Calculated properties

PBE+rVV10L predicts that the (110) surface of InAlN2 [I-42d] (10.0 Å film) has a theoretical bandgap of 0.99 eV. In experiments on Al0.5In0.5N (alloy, wurtzite, P63mc), the optical gap is 2.56 eV (film, sputtered on sapphire, degenerate n-type 10^20-10^21 cm-3, Burstein-Moss shifted). DFT-PBEsol predicts that beta-GaAlO₃ (1 0 0) (17.5 Å thick) has a surface energy σ of 0.77 J m-2. DFT-PBE predicts that a manganese substitutional on titanium (Mn_Ti) in ZrTiH₂ (zirconium titanium hydride) [Pmmm, no. 47] (1 of 8 replaced) has a DOS within ~0.4 eV of E_F of 0.581 states/eV per atom, a near-E_F spin polarization of -2.43 %, a net spin magnetisation per cell of 3.171 μB and a largest single-site spin moment (m_max) of 3.081 μB. r2SCAN+D3(BJ)-ATM predicts that YScInN₃ (yttrium scandium indium nitride) [Imm2, no. 44] (remark: without LO-TO splitting) has a highest Γ-point phonon frequency of 549 cm⁻¹. DFT-PBEsol predicts that a neutral Pt vacancy in a sheet of PtS2 (under +2% of biaxial strain in its plane, 36-atom cell, S-rich) has a defect formation enthalpy ΔH_f of 2.91 eV. DFT-PBEsol gives a neutral rubidium vacancy (V_Rb) in RbKRhF₆ (rubidium potassium rhodium fluoride) [F4̄3m, no. 216] (36-atom supercell, referenced to the pure elements) a defect formation enthalpy ΔH_f of 5.08 eV. DFT-r2SCAN predicts that HfTaNb4N6 [Amm2] has a DOS within ~0.4 eV of E_F of 0.264 states/eV per atom. DFT-r2SCAN predicts that the (0 0 1) surface plane of VO₂(B) [C2/m, no. 12] (12.3 Å thick) has a DOS within ~0.2 eV of E_F of 0.335 states/eV per atom, a near-E_F spin polarization of 100 % and a largest single-site spin moment (m_max) of 1.045 μB.